r2SCAN meta-GGA predicts that Hf6MnVN2 in Amm2 has an average distance from V to its 8 nearest neighbors of 2.846 Å. r2SCAN meta-GGA predicts that Nb3V5Pd in Imm2 has an average distance from V to its 8 nearest neighbors of 2.671 Å.